DFT results

HSE06 on r²SCAN geometries gives an O atom (bonded to 1 In and 2 Ga; 2.88 Å from the defect) at an O vacancy holding one H (charge -1; as H on metal; the missing O was bonded to 1 Ga and 3 Zn; nearest metals Zn at 1.8 Å, Zn at 1.9 Å, Zn at 2.0 Å, Ga at 3.0 Å and In at 3.3 Å) in a-InGaZnO<sub>4</sub> (remark: such values missed their lab check; a learned potential made the glass; it may ionize in a larger cell; metals trap two of the electrons, and in HSE06 such forms are almost never as stable as charge +1) a ¹⁷O quadrupolar coupling constant C_Q of 5.94 MHz.